DFT results

orthorhombic Fe₃Sr₂O₅ (Cmmm) by PBEsol → mean density of states in a window of roughly ±0.2 eV centred on EF 0.641 states/eV per atom, electron spin polarization in an energy window around EF -55.90 %, largest single-site spin moment (m_max) 2.559 μB
orthorhombic Zn₃SnMgO₅ (Imm2) by LDA → mean density of states in a window of roughly ±0.2 eV centred on EF 0.035 states/eV per atom
tetragonal Zn₄PdPt₂ (I4/mmm) by LDA → mean density of states in a window of roughly ±0.2 eV centred on EF 0.258 states/eV per atom
trigonal VNbN₂ (P3m1), at the lattice parameters of NbAlN₂ by r2SCAN → mean density of states in a window of roughly ±0.2 eV centred on EF 0.587 states/eV per atom, Fermi-surface average of vF 2.821 10⁵ m/s, Drude plasma energy ħω_p averaged over directions 3.482 eV, intraband plasma frequency ωp (E ∥ ab) 3.258 eV, c-axis Drude plasma frequency 3.891 eV, directionally averaged resistivity–mean free path product 14.57 10⁻¹⁶ Ω m²
La2InAl (Fm-3m) by rMS-RPBEl → mean density of states in a window of roughly ±0.2 eV centred on EF 0.429 states/eV per atom, Fermi-surface average of vF 4.283 10⁵ m/s
AgInTe2 (R3m) by HSE06 → mean density of states in a window of roughly ±0.2 eV centred on EF 0.060 states/eV per atom
orthorhombic PdSi, biaxially strained by -3.6% in the (100) plane by r2SCAN → mean density of states in a window of roughly ±0.2 eV centred on EF 0.251 states/eV per atom, E_strain 29.45 meV/atom, half-trace of the in-plane stress tensor (compression negative) -9.051 GPa
TiNbGeC (P-3m1) by r2SCAN+rVV10 → mean density of states in a window of roughly ±0.2 eV centred on EF 0.410 states/eV per atom
tetragonal HgNa₂F₅ (P4/mmm) by PBEsol → mean density of states in a window of roughly ±0.2 eV centred on EF 0.566 states/eV per atom
trigonal Sn₃Se₄Te₂ (P3̄m1), +0.8% [112̄0] uniaxial strain by HSE06+D3(BJ) → mean density of states in a window of roughly ±0.2 eV centred on EF 0.058 states/eV per atom, E_strain 0.325 meV/atom, applied uniaxial stress (σ > 0 for tension) 0.603 GPa
tetragonal Nb₃Te₂ (I4/mmm) by HSE06+D3(BJ) → mean density of states in a window of roughly ±0.2 eV centred on EF 0.411 states/eV per atom, shear modulus (VRH average) 57.83 GPa, aggregate Young's modulus Y (VRH) 145.1 GPa, elastic modulus C11 272.0 GPa, elastic modulus C12 90.42 GPa, elastic modulus C13 37.89 GPa
TiTa2Nb2 (C2/m) by HSE06 → mean density of states in a window of roughly ±0.2 eV centred on EF 1.098 states/eV per atom